[band alignment (HSE06, as a correction to r2SCAN+U)] scheelite SrWO4(001) surface: HSE06 CBO vs. InP = 1.91 eV, HSE06 VBO for holes coming from InP = 2.79 eV, limiting band-offset barrier for carriers from InP at the most stable face (HSE06) = 1.91 eV
[band alignment (HSE06, as a correction to r2SCAN)] PbMgO3(0001) surface (space group R-3, rhombohedral), against: InP (remark: about 0.5 eV less on a face of like energy): HSE06 CBO vs. InP = -0.43 eV, limiting band-offset barrier for carriers from InP at the most stable face (HSE06) = -0.43 eV
[band alignment (HSE06, as a correction to r2SCAN)] ilmenite MgSnO3(0001) surface: HSE06 CBO vs. InP = 1.78 eV, HSE06 VBO for holes coming from InP = 1.38 eV, limiting band-offset barrier for carriers from InP at the most stable face (HSE06) = 1.38 eV
[band alignment (HSE06, as a correction to r2SCAN+rVV10)] AcH3 (space group Fm-3m), (111) surface, against: InP: HSE06 CBO vs. InP = 2.14 eV, HSE06 VBO for holes coming from InP = -2.31 eV, barrier height min(Φ_e, Φ_h) from InP at the HSE06 level = -2.31 eV
[band alignment (HSE06, as a correction to r2SCAN)] CaSi2B2O8 (space group P-1), (1-10) surface: HSE06 CBO vs. InP = 5.05 eV, HSE06 VBO for holes coming from InP = 1.63 eV, limiting band-offset barrier for carriers from InP at the most stable face (HSE06) = 1.63 eV